First-principles data

formula & symmetry & case & functional & remark & top zone-centre optical mode [1/cm] \\
\hline
PdYLiSi & #216 & - & r²SCAN & without LO-TO splitting & 351 \\
Sr2Fe2OS2Cl2 & I4/mmm & -2% uniaxial strain along [001] & MACE-MPA-0 (machine-learned potential) & without LO-TO splitting & 282 \\